Simulation summary

amorphous WO3 with 4.1 OH per nm² (a model of tungsten's native oxide) versus amorphous SiO2 with 4.1 OH per nm², initial uptake of tricarbonyl(trimethylenemethane)ruthenium after the inhibitor butylphosphonic acid (100 Pa; a layer with a one-molecule gap in each cell wherever it stays), precursor at 10 Pa | transition-state theory on rev-vdW-DF2//r2SCAN+rVV10 (no better than guessing on published processes) (remark: this method missed its lab check on sticking probabilities; first steps on ideal surfaces, not a film's selectivity; one patch of a glass that a learned potential made; the limits are for a further step that takes 1 s or no time; the reference surface relaxed to a lower form; the slab has a lower form; this approach missed its lab check on selectivity; uptake on SiO2 may be too high; uptake on oxidised W is rough) | lower bound on log₁₀(r_W,ox/r_SiO2) for oxidized W at 250 °C: 8.0 | lower bound on log₁₀(r_W,ox/r_SiO2) for oxidized W at 350 °C: 4.7 | upper estimate of the log10 relative uptake rate, surface-oxidized W versus SiO2, at 250 °C: 10.7 | upper estimate of the log10 relative uptake rate, surface-oxidized W versus SiO2, at 350 °C: 9.2